First-principles data

BrMnS₂Sb (C2/m, #12), -3% (001) biaxial strain; WC; net magnetic moment 1.00 μB per atom
Ta₃W₅ (R32, #155); MACE-MPA-0 (machine-learned potential); volume 16.9 Å³ per atom